1. La2ZnPtO6 [P21/c]: DFT-r2SCAN mass per unit volume 8.34 g/cm^3, energy relative to competing phases -35 meV atom⁻¹, cohesive energy E_c 5.66 eV per atom
2. SrTeO3 [Cc], spin-unpolarized: DFT-r2SCAN mass per unit volume 4.96 g/cm^3, cohesive energy E_c 4.57 eV per atom [measured: SrTeO3 (phase not stated): density 4.82 g/cm³]
3. Li3In [P4/mmm]: DFT-r2SCAN mass per unit volume 3.02 g/cm^3, energy relative to competing phases 41 meV atom⁻¹, cohesive energy E_c 2.03 eV per atom, N(E_F) 0.32 per eV per atom
4. NaLaGeI3Br3 [P3]: DFT-PBE mass per unit volume 4.76 g/cm^3, energy relative to competing phases 83 meV atom⁻¹, cohesive energy E_c 3.12 eV per atom
5. Y3HgInBr12 [C2]: r2SCAN+rVV10 mass per unit volume 4.33 g/cm^3, energy relative to competing phases 36 meV atom⁻¹, cohesive energy E_c 3.72 eV per atom
6. InTeCl [P21/c]: r2SCAN+rVV10 mass per unit volume 4.98 g/cm^3, energy relative to competing phases -3 meV atom⁻¹, cohesive energy E_c 3.04 eV per atom
7. ZnBeI4 [I-4]: r2SCAN+rVV10 mass per unit volume 4.72 g/cm^3, energy relative to competing phases 2 meV atom⁻¹, cohesive energy E_c 2.56 eV per atom
8. Li2ZnCl4 [I-42m]: r2SCAN+rVV10 mass per unit volume 2.35 g/cm^3, energy relative to competing phases 21 meV atom⁻¹, cohesive energy E_c 3.26 eV per atom
9. HfTeI [P-1]: optB86b-vdW mass per unit volume 7.64 g/cm^3, N(E_F) 0.69 per eV per atom
10. AgSbTe2 [R-3m]: HSE06+D3 mass per unit volume 7.59 g/cm^3, energy relative to competing phases 11 meV atom⁻¹ [measured: AgSbTe2 (Fm-3m): density 7.12 g/cm³ (X-ray density)]
11. PbHgF6 [R-3]: r2SCAN+rVV10 mass per unit volume 7.09 g/cm^3, energy relative to competing phases 9 meV atom⁻¹, cohesive energy E_c 3.07 eV per atom
12. Sn2SeI2 [R-3m]: r2SCAN+rVV10 mass per unit volume 5.47 g/cm^3, energy relative to competing phases 29 meV atom⁻¹, cohesive energy E_c 2.98 eV per atom
13. CuZn3Te3Br [R3m]: r2SCAN+rVV10 mass per unit volume 5.53 g/cm^3, cohesive energy E_c 2.73 eV per atom
14. alpha-SnS [Pnma]: r2SCAN+rVV10 mass per unit volume 5.10 g/cm^3, energy relative to competing phases -87 meV atom⁻¹, cohesive energy E_c 3.79 eV per atom [measured: density 5.2 g/cm³ (herzenbergite, from X-ray cell), cohesive energy 682 kJ/mol (heats of formation)]
15. TiSnO4 [Cmmm]: DFT-r2SCAN mass per unit volume 5.67 g/cm^3, energy relative to competing phases 25 meV atom⁻¹, cohesive energy E_c 5.79 eV per atom
16. α-TeI: r2SCAN+rVV10 mass per unit volume 5.42 g/cm^3, energy relative to competing phases 8 meV atom⁻¹, cohesive energy E_c 2.06 eV per atom [measured: density 5.41 g/cm³ (α, single crystal, observed density, direct density measurement)]
17. ZnIr2Te4 [Fd-3m]: r2SCAN+rVV10 mass per unit volume 9.09 g/cm^3, energy relative to competing phases 48 meV atom⁻¹, cohesive energy E_c 4.17 eV per atom
18. KVO2(OH)2 [Fdd2]: DFT-r2SCAN mass per unit volume 2.41 g/cm^3, energy relative to competing phases 18 meV atom⁻¹, cohesive energy E_c 4.66 eV per atom
19. Rb3TaO4 [Cmc21]: r2SCAN+rVV10 mass per unit volume 4.73 g/cm^3, energy relative to competing phases 14 meV atom⁻¹, cohesive energy E_c 5.21 eV per atom
20. BaRh4Sb12 [Im-3]: DFT-r2SCAN mass per unit volume 7.99 g/cm^3, energy relative to competing phases 24 meV atom⁻¹, cohesive energy E_c 3.72 eV per atom, N(E_F) 0.47 per eV per atom
21. Y2RuSi2 [C2/m]: DFT-r2SCAN mass per unit volume 5.63 g/cm^3, energy relative to competing phases -6 meV atom⁻¹, cohesive energy E_c 5.70 eV per atom, N(E_F) 0.51 per eV per atom
22. LiCaPdGe [Pnma]: DFT-r2SCAN mass per unit volume 4.41 g/cm^3, energy relative to competing phases 126 meV atom⁻¹, cohesive energy E_c 3.47 eV per atom, N(E_F) 0.42 per eV per atom
23. LiSCN [Pnma]: r2SCAN+rVV10 mass per unit volume 1.85 g/cm^3, energy relative to competing phases 118 meV atom⁻¹, cohesive energy E_c 4.76 eV per atom
24. Zn5TeSe4 [I-4m2]: DFT-r2SCAN mass per unit volume 5.37 g/cm^3, energy relative to competing phases 15 meV atom⁻¹, cohesive energy E_c 2.75 eV per atom